DFT results

[PET-MAD-S 1.6 (machine-learned potential)] Hg2N2Zn (space group I4/mmm, no. 139) (remark: without LO-TO splitting): highest-frequency Γ mode without LO–TO splitting = 639 cm-1
[PBEsol] cubic Laves phase HfZn2 (remark: doubtful): bulk modulus K = 125 GPa
[r2SCAN] Nb3W3Co6Ag (space group Cm), +4.5% shear strain between [010] and [001]: average nearest-neighbor distance ⟨dNN⟩ = 2.457 Å, distance from cobalt to the closest atom in its first coordination shell = 2.357 Å, largest Co–ligand distance in the first coordination shell = 3.172 Å
[HSE06] Ba3Hf2O9Zr (space group P4/mmm, no. 123), at the lattice parameters of Ba3ZrTi2O9: calculated band gap = 5.1 eV